DFT results

We ran r²SCAN on the (10-10) surface plane of LaScPd2Ga2 intermetallic [P-3m1, No. 164] (slab thickness = 3.8 Å) and found that its mean distance to the nearest neighbour is 2.673 Å, its distance between the film's outermost nuclei is 2.553 Å and its shortest distance between two atoms is 2.493 Å. When the (0 0 1) surface plane of lithium bismuth antimonide Li9BiSb2 [Immm, No. 71] (slab thickness = 13.9 Å) is calculated with HSE, the mean distance to the nearest neighbour is 2.750 Å, the distance between the film's outermost nuclei is 11.93 Å and the shortest distance between two atoms is 2.697 Å.